Calculated properties

Task: estimate the r²SCAN result for cubic V2W in No. 227.
Answer: shortest V–V bond length 2.46 Å and shortest V–W bond length 2.89 Å

Q: What does r²SCAN give for tetragonal TiV4Si3 in No. 140?
A: The shortest Si–Si bond length is 2.35 Å, the shortest Ti–Ti bond length is 2.35 Å and the shortest V–Si bond length is 2.50 Å.

Q: What does r²SCAN give for trigonal ordered Sr0.5Ca0.5MgSn in No. 156?
A: The shortest Mg–Sn bond length is 2.90 Å, the shortest Ca–Mg bond length is 3.27 Å and the shortest Sr–Sn bond length is 3.36 Å.

Q: What does r²SCAN give for TlZrF5 in P21/c?
A: The shortest Zr–F bond length is 2.01 Å and the shortest Tl–F bond length is 2.69 Å.

Task: estimate the r²SCAN result for orthorhombic Ti4Nb3Pd in No. 47.
Answer: shortest Ti–Pd bond length 2.73 Å and shortest Ti–Nb bond length 2.79 Å

Task: estimate the r²SCAN result for orthorhombic Sc6CoCu5 in No. 71.
Answer: shortest Sc–Cu bond length 2.75 Å and shortest Sc–Co bond length 2.76 Å

Task: estimate the r2SCAN+rVV10 result for triclinic C14H20Cl4N2O4U in No. 2.
Answer: shortest N–H bond length 1.04 Å, shortest H–C bond length 1.08 Å, shortest C–O bond length 1.43 Å, shortest U–O bond length 1.78 Å, shortest H–Cl bond length 2.66 Å and shortest U–Cl bond length 2.68 Å

Q: What does r²SCAN give for tetragonal LaSc4Ga5 in No. 123?
A: The shortest Sc–Ga bond length is 2.88 Å and the shortest La–Ga bond length is 3.24 Å.

Task: estimate the r²SCAN result for orthorhombic Bi3PtO7 in No. 20.
Answer: shortest Pt–O bond length 2.00 Å and shortest Bi–O bond length 2.25 Å

Task: estimate the r²SCAN result for monoclinic LaPt2Sb2 in No. 11.
Answer: shortest Pt–Sb bond length 2.62 Å and shortest La–Pt bond length 3.10 Å

Q: What does r2SCAN+rVV10 give for tetragonal SrVP in No. 129?
A: The shortest V–P bond length is 2.44 Å and the shortest Sr–P bond length is 3.06 Å.

Q: What does r2SCAN+U+rVV10 give for monoclinic VCl2F2 in No. 13?
A: The shortest V–F bond length is 1.89 Å and the shortest V–Cl bond length is 2.15 Å.